Computed values

## C at the coincidence interface of Rh(111) with N-terminated TiN(111), most stable site, one solute atom per 1.00 nm², matched at 16:13 surface cells, rotated by 13.9°, TiN strained by -0.4% and -0.4%
DFT (r2SCAN) results
remark: an idealized interface, with no sites tried inside the TiN
d_min(C-Rh) at the C solute: 1.97 Å
atoms-in-molecules (AIM) charge of the C solute atom: -0.57 e
site volume of the C solute from Voronoi tessellation: 8.0 Å3